Computed values

Crystal & Space group & Functional & Result \\
\hline
Zr2FeZn3 & R-3m & DFT (r2SCAN) & unscreened free-electron (Drude) plasma energy 3.57 eV; lowest bare plasma energy over all polarisations 3.34 eV; energy of the lowest plasmon mode 15.04 eV; plasmonic quality factor −ε_1/ε_2 at 633 nm 0.24; solar-weighted absorptance of an optically thick sample 42 %; T_lum (film thickness 10 nm) 27 % \\
BaCuZn2 & R3m & DFT (r2SCAN) & unscreened free-electron (Drude) plasma energy 5.15 eV; lowest bare plasma energy over all polarisations 2.84 eV; energy of the lowest plasmon mode 9.44 eV; plasmonic quality factor −ε_1/ε_2 at 633 nm 1.1; solar-weighted absorptance of an optically thick sample 36 %; T_lum (film thickness 10 nm) 49 % \\
Ti6Pb2O & P-3m1 & DFT (r2SCAN) & unscreened free-electron (Drude) plasma energy 2.15 eV; lowest bare plasma energy over all polarisations 1.76 eV; energy of the lowest plasmon mode 16.14 eV; solar-weighted absorptance of an optically thick sample 46 %; T_lum (film thickness 10 nm) 28 %; width of the hyperbolic region 0.00 eV \\
Sn4BiSb2 & R-3m & r²SCAN+rVV10 & unscreened free-electron (Drude) plasma energy 6.02 eV; lowest bare plasma energy over all polarisations 4.86 eV; energy of the lowest plasmon mode 14.34 eV; plasmonic quality factor −ε_1/ε_2 at 633 nm 1.9; solar-weighted absorptance of an optically thick sample 14 %; T_lum (film thickness 10 nm) 14 % \\
Zr2NiSi3 & Fmmm & DFT (r2SCAN) & unscreened free-electron (Drude) plasma energy 2.40 eV; lowest bare plasma energy over all polarisations 2.13 eV; energy of the lowest plasmon mode 18.49 eV; solar-weighted absorptance of an optically thick sample 46 %; T_lum (film thickness 10 nm) 21 %; width of the hyperbolic region 0.00 eV \\
Ca2Co5B4 & Fmmm & DFT (r2SCAN) & unscreened free-electron (Drude) plasma energy 2.94 eV; lowest bare plasma energy over all polarisations 2.70 eV; energy of the lowest plasmon mode 16.41 eV; solar-weighted absorptance of an optically thick sample 48 %; T_lum (film thickness 10 nm) 30 %; width of the hyperbolic region 0.00 eV \\
Sr2MgGa3 & Fmmm & DFT (r2SCAN) & unscreened free-electron (Drude) plasma energy 2.80 eV; lowest bare plasma energy over all polarisations 2.47 eV; energy of the lowest plasmon mode 11.51 eV; plasmonic quality factor −ε_1/ε_2 at 633 nm 0.28; solar-weighted absorptance of an optically thick sample 41 %; T_lum (film thickness 10 nm) 32 % \\
ordered Ag3In0.25Al0.75 & P4/mmm & DFT (r2SCAN) & unscreened free-electron (Drude) plasma energy 8.06 eV; lowest bare plasma energy over all polarisations 7.94 eV; plasmonic quality factor −ε_1/ε_2 at 633 nm 1.5; solar-weighted absorptance of an optically thick sample 19 %; T_lum (film thickness 10 nm) 36 %; width of the hyperbolic region 0.00 eV \\
Ti5Nb2Mo4 & P-1 & DFT (r2SCAN) & unscreened free-electron (Drude) plasma energy 3.91 eV; lowest bare plasma energy over all polarisations 3.64 eV; energy of the lowest plasmon mode 10.10 eV; plasmonic quality factor −ε_1/ε_2 at 633 nm 0.18; solar-weighted absorptance of an optically thick sample 34 %; T_lum (film thickness 10 nm) 19 % \\
V2FeCo9 & P4/mmm & DFT (r2SCAN) & unscreened free-electron (Drude) plasma energy 3.85 eV; lowest bare plasma energy over all polarisations 3.31 eV; energy of the lowest plasmon mode 12.18 eV; plasmonic quality factor −ε_1/ε_2 at 633 nm 0.29; solar-weighted absorptance of an optically thick sample 33 %; T_lum (film thickness 10 nm) 14 % \\
SrIrPdGe2 & I-4m2 & DFT (r2SCAN) & unscreened free-electron (Drude) plasma energy 4.30 eV; lowest bare plasma energy over all polarisations 3.91 eV; energy of the lowest plasmon mode 14.47 eV; plasmonic quality factor −ε_1/ε_2 at 633 nm 0.23; solar-weighted absorptance of an optically thick sample 45 %; T_lum (film thickness 10 nm) 40 % \\
YPd2Cu & I4/mmm & DFT (r2SCAN) & unscreened free-electron (Drude) plasma energy 5.09 eV; lowest bare plasma energy over all polarisations 4.78 eV; energy of the lowest plasmon mode 10.66 eV; onset of interband transitions 0.41 eV; solar-weighted absorptance of an optically thick sample 46 %; T_lum (film thickness 10 nm) 26 % \\
LaPdSn4 & Cmcm & DFT (r2SCAN) & unscreened free-electron (Drude) plasma energy 4.45 eV; lowest bare plasma energy over all polarisations 2.69 eV; energy of the lowest plasmon mode 13.41 eV; plasmonic quality factor −ε_1/ε_2 at 633 nm 0.28; solar-weighted absorptance of an optically thick sample 34 %; T_lum (film thickness 10 nm) 18 % \\
SrCa2Mg & P4/mmm & DFT (r2SCAN) & unscreened free-electron (Drude) plasma energy 4.26 eV; lowest bare plasma energy over all polarisations 4.16 eV; energy of the lowest plasmon mode 8.71 eV; plasmonic quality factor −ε_1/ε_2 at 633 nm 1.8; solar-weighted absorptance of an optically thick sample 28 %; T_lum (film thickness 10 nm) 60 % \\
VCrIrPt & Pmmm & DFT (r2SCAN) & unscreened free-electron (Drude) plasma energy 5.30 eV; lowest bare plasma energy over all polarisations 4.85 eV; energy of the lowest plasmon mode 12.02 eV; solar-weighted absorptance of an optically thick sample 39 %; T_lum (film thickness 10 nm) 11 %; width of the hyperbolic region 0.00 eV \\
Co2MoAl & P4/mmm & DFT (r2SCAN) & unscreened free-electron (Drude) plasma energy 4.61 eV; lowest bare plasma energy over all polarisations 3.77 eV; energy of the lowest plasmon mode 21.23 eV; solar-weighted absorptance of an optically thick sample 42 %; T_lum (film thickness 10 nm) 19 %; width of the hyperbolic region 0.00 eV \\